Simulation summary

rev-vdW-DF2 predicts that the reaction Al(CH3CH(CH2)CH3)3* + NiCl2* → Al(CH3CH(CH2)CH3)3Cl* + NiCl* on Al/Ni-terminated NiAl(110) (remark: DFT didn't follow the whole path) has a Ni-Cl bond length in the transition state (breaking bond) of 3.11 Å, a length of the forming Al-Cl bond in the transition state of 3.32 Å, a ν‡ (magnitude of the imaginary frequency, fixed slab) of 9 cm⁻¹, a transition-state net Bader charge of the adsorbate of -1.78 e and a ZPE correction to E_a,fwd of 0.00 eV.